Simulation summary

At the r2SCAN meta-GGA level, the (0001) surface of Ba3CaO4 (R-3c) shows a surface energy of 0.23 J/m2. According to r2SCAN meta-GGA, the (100) surface of Sc2ZrO5 (Cmcm) has a surface energy of 1.09 J/m2. According to r2SCAN meta-GGA, the (111) surface of Pd4Au3 (C2/m) has a surface energy of 1.49 J/m2. At the r2SCAN+rVV10 level, the BaGe₂P₂ (001) surface (P4₂mc, no. 105) shows a surface energy of 0.87 J/m2. According to r2SCAN meta-GGA, the La₂O₇Pt₂ (211) surface (Fd3̄m, no. 227) has a surface energy of 1.59 J/m2. According to r2SCAN meta-GGA, the InMg₈ (130) surface (C2/m, no. 12) has a surface energy of 0.62 J/m2. At the r2SCAN meta-GGA level, the (001) surface of HfCo2Si2 (I4/mmm) (no spin) shows a surface energy of 2.18 J/m2. According to r2SCAN+rVV10, the As₄Ge₂MgZn (102) surface (I4̄, no. 82) has a surface energy of 0.83 J/m2.